## Pt3S3Se7Sn2 [P3m1], neutral Se monovacancy (site 4 of 7), calculated in a cell of 45 atoms
mBEEF results
density of states within about 0.4 eV of the Fermi energy: 0.184 states/eV per atom

## Cu9NiPt2 [P-3m1]
DFT (r2SCAN) results
density of states within about 0.4 eV of the Fermi energy: 0.552 states/eV per atom

## As3Au5Ba2 [C222]
optB88-vdW results
density of states within about 0.4 eV of the Fermi energy: 0.315 states/eV per atom

## Cu3IrMg4 [P4/mmm], neutral Cu-on-Ir antisite defect, calculated in a cell of 32 atoms
DFT (r2SCAN) results
density of states within about 0.4 eV of the Fermi energy: 0.337 states/eV per atom

## Ag5Pd [Cmmm], Au at the Pd position, 1 out of 6
hybrid DFT (HSE06) results
remark: doubtful
density of states within about 0.4 eV of the Fermi energy: 0.236 states/eV per atom

## Sr2MoAlO6 [Fm-3m], neutral Al-on-Mo antisite, 40-atom cell
DFT (PBEsol) results
density of states within about 0.4 eV of the Fermi energy: 0.215 states/eV per atom
degree of spin polarisation around EF: 12.71 %
net spin magnetization integrated over the cell: 0.452 Bohr magnetons
highest spin moment of any atom: 0.088 Bohr magnetons

## Al8HfSc3 [R3m], Mg at the Sc position (next to 12 Al, 1 Hf and 3 Sc), 1 out of 12
DFT (PBEsol) results
density of states within about 0.4 eV of the Fermi energy: 0.507 states/eV per atom

## AuRhSn2 [P-3m1]
DFT (r2SCAN) results
density of states within about 0.4 eV of the Fermi energy: 0.441 states/eV per atom

## AgGa2In [P4/mmm], neutral In-on-Ag antisite defect, calculated in a cell of 32 atoms
DFT (r2SCAN) results
density of states within about 0.4 eV of the Fermi energy: 0.347 states/eV per atom

## A15 PtV3, Pb at the Pt position, 1 out of 8
BEEF-vdW results
density of states within about 0.4 eV of the Fermi energy: 1.223 states/eV per atom

## Al12Mn [Im-3], In at the Al position, 1 out of 24
hybrid DFT (HSE06) results
density of states within about 0.4 eV of the Fermi energy: 0.238 states/eV per atom

## C6Ge5Si3 [Cm], Bi at the Ge position (site 4 of 5), 1 out of 15
HSE03 results
density of states within about 0.4 eV of the Fermi energy: 0.130 states/eV per atom